DFT results

Formula & Space group & Theory & K$_{0}$ [GPa] \\
\hline
Al$_{4}$Fe$_{5}$Mn & P4/mmm & MACE-MPA-0 (machine-learned potential) & 143 \\
SrLiAs & P63/mmc & r²SCAN & 43 \\
ordered Y$_{2}$In$_{0.5}$Ga$_{0.5}$N & P$\bar{6}$m2 & GGA-PBEsol & 93 \\
Pb$_{4}$ScTiZr$_{4}$ & P4/m & PET-OMat-S (machine-learned potential) & 91 \\
SrRu2Ga5 & Immm & GGA-PBEsol & 78 \\
Bi$_{3}$BrO$_{4}$ & P4/mmm & vdW-DF3-opt2 & 67 \\
Sc$_{3}$Y$_{4}$ & I4/mmm & GGA-PBEsol & 46 \\
PPd$_{5}$Sn & P4/mmm & r²SCAN & 172 \\
HfNb$_{2}$O$_{8}$W & Cmmm & r²SCAN & 255 \\
ordered Mg$_{0.25}$Hg$_{0.5}$Zn$_{0.25}$Te & P$\bar{4}$m2 & r²SCAN & 41 \\
Ag$_{3}$CrS$_{4}$ & P$\bar{4}$3m & MACE-MPA-0 (machine-learned potential) & 17 \\
Mn2Ir4GaAl & P4/mmm & GGA-PBEsol & 254 \\
ordered In$_{0.6}$Al$_{0.4}$P$_{0.8}$As$_{0.2}$ & Imm2 & r²SCAN & 75 \\
AuBaSn & Pnma & PET-OMat-S (machine-learned potential) & 40 \\
Ag$_{2}$AlLaPb & I4$_{1}$/amd & PET-MAD-S 1.6 (machine-learned potential) & 74 \\
AlBSb$_{2}$ & R3m & r²SCAN & 69 \\